Q: What does CAM-B3LYP give for CdAg2GeSeTe3 [#8] (Cm configuration, 50% heteroatomic pairs)?
A: The calculated band gap is 2.91 eV.

Q: What does DFT-HSE06 give for WNb2TaTe8 [#187]?
A: The calculated band gap is 0.00 eV.